* Y3Zn2Si4 [C2/m], (001) surface, 15.7 Å film: DFT (r2SCAN) surface energy 1.18 J/m2
* MgScNi [P4/mmm], (101) surface, 9.1 Å film: DFT (LDA) (remark: doubtful: it includes the strain energy of another functional's geometry) surface energy 1.59 J/m2
* BaSrAu4 [Immm], (100) surface, 7.1 Å film: hybrid DFT (HSE06) (remark: doubtful: it includes the strain energy of another functional's geometry) surface energy 0.68 J/m2
* Ti2NbRh3 [P4/mmm], (110) surface, 6.2 Å film: PET-MAD-S 1.6 (machine-learned potential) surface energy 2.17 J/m2
* Zr4PtAg [P4/mmm], (101) surface, 9.5 Å film: EAM (force field) surface energy 1.64 J/m2
* LaRh4Sn6 [I-42m], (001) surface, 4.8 Å film: r2SCAN+SOC (remark: doubtful: it includes the strain energy of another functional's geometry) surface energy 1.07 J/m2
* 1T-Li2NiO2, (0001) surface, 14.8 Å film: rigid-ion Morse (force field) surface energy 0.70 J/m2
* Y3AuAl3Ge2 [P-62m], (10-10) surface, 12.1 Å film: DFT (r2SCAN) surface energy 1.02 J/m2